With transition-state theory on HSE06-D3(BJ)//r2SCAN+rVV10 (no better than guessing on published processes), we obtain for the initial uptake of SiH2Cl2 with no inhibitor on bare Si0.5Ge0.5(100), with buckled dimers (p(2×2)) versus amorphous Al2O3 with 7.2 OH per nm² (precursor at 10 Pa) (remark: r2SCAN+rVV10 missed its lab check on sticking probabilities; first steps on ideal surfaces, not a film's selectivity; one patch of a glass that a learned potential made; the slab has a lower form; this approach missed its lab check on selectivity; uptake on Al2O3 may be too high; uptake on bare SiGe may be too low) a log10 of the uptake rate on bare SiGe over that on Al2O3 (400 °C) of -1.9.